osbornite (TiN), -3.6% uniaxial strain along [111] | DFT-PBE | DOS near E_F (about ±0.2 eV) 0.414 states/eV per atom | mean magnitude of the group velocity on the Fermi surface 7.049 10⁵ m/s | ΔE vs. the undeformed cell 16.40 meV per atom | σ_uniaxial (tensile > 0) -14.79 GPa
Sn2GeSi3N8 (Pm), -2% biaxial strain in the (010) plane | DFT-PBE | ΔE vs. the undeformed cell 10.91 meV per atom | average in-plane stress (tensile positive) -6.679 GPa
Li2CuAlN2 (Pmn21) | DFT-PBE | DOS near E_F (about ±0.4 eV) 0.035 states/eV per atom
CdGa2SnSb4 (Cm) | PET-OMAD-S (machine-learned potential) | lowest optical phonon frequency at Γ (imaginary shown as negative) 30.59 1/cm
Ag2CuSn (Pmm2) | DFT-PBEsol | DOS near E_F (about ±0.2 eV) 0.259 states/eV per atom
ZrMoS5 (Pm) | MS2 (remark: doubtful: it includes the strain energy of another functional's geometry) | formation energy -0.61 eV per atom
beta-Si3N4, +1.2% biaxial strain in the (0001) plane | GFN1-xTB (tight binding) | calculated minimum direct energy gap 4.914 eV [experimental value: unstrained Si3N4 (c (cubic), Fd-3m): band gap = 4.8 eV]
TaSiC2 (R3m) | DFT (LDA) | V/N 12.0 Å^3/atom
LiSrLaNb3O9 (P3m1) | SevenNet-0 (machine-learned potential) (remark: without LO-TO splitting) | highest Γ-point phonon frequency 693 1/cm
TaNb2C3 (P-3m1) | PET-MAD-S 1.6 (machine-learned potential) | second-order elastic constant C44 184.0 GPa | ν_H 0.269 | aggregate compressional wave velocity V_P 6.447 km/s | transverse sound velocity v_t of the polycrystalline aggregate 3.625 km/s | θ_D from elastic constants 535.6 K
TaNbAsP (Imm2), -1.6% biaxial strain in the (100) plane | DFT-PBEsol (remark: doubtful: the k-mesh, or the interpolation on it, may be too coarse) | DOS near E_F (about ±0.2 eV) 0.142 states/eV per atom
antiperovskite Sc3AlC | PET-OMat-S (machine-learned potential) | aggregate compressional wave velocity V_P 8.077 km/s | transverse sound velocity v_t of the polycrystalline aggregate 5.060 km/s | θ_D from elastic constants 628.8 K
Hg2ZnCd3SSe5 (P3m1) | DFT-PBE | B_0 46 GPa
InAuTe (P63/mmc) | DFT-PBEsol | lowest optical phonon frequency at Γ (imaginary shown as negative) -47.39 1/cm
beta-Sn (I41/amd) | DFT-PBE | lattice parameter a 5.932 Å | lattice parameter c 3.227 Å | crystallographic density D_x 6.944 g/cc | ⟨d_NN⟩ 3.074 Å | minimum distance from Sn to any other atom 3.074 Å [experimental value: a = 5.832, c = 3.181 Å (β (white tin, tetragonal), 298 K), density = 7.28 g/cm³ (white tin, 293 K)]
ilmenite-type AgBiO3, -2.4% biaxial strain in the (0001) plane, other dimensions held | DFT-PBE (remark: doubtful) | DOS near E_F (about ±0.2 eV) 0.218 states/eV per atom
Co2Pd2GeSi3 (Pm) | DFT-PBEsol | DOS near E_F (about ±0.2 eV) 0.318 states/eV per atom
Zr2Mo2Si3Ge (Pm) | r²SCAN+SOC | DOS near E_F (about ±0.2 eV) 0.663 states/eV per atom
Al4P3As (Amm2), -1% biaxial strain in the (001) plane | DFT-PBE (remark: without LO-TO splitting) | highest Γ-point phonon frequency 422 1/cm
BaCa2Sn3O9 (P4/mmm) | DFT-PBEsol | effective mass of electrons 0.20 m_0
ScCdInO4 (R3m) | DFT-r2SCAN | effective mass of electrons 0.28 m_0
Ge3Sn (Fm-3m) | WC | DOS near E_F (about ±0.2 eV) 0.587 states/eV per atom | mean magnitude of the group velocity on the Fermi surface 10.94 10⁵ m/s
MoVS4, free-standing 2D crystal | vdW-DF | WF 6.12 eV
HfZrCl6 (P312), at 4.5 GPa | DFT (LDA) | DOS near E_F (about ±0.2 eV) 0.609 states/eV per atom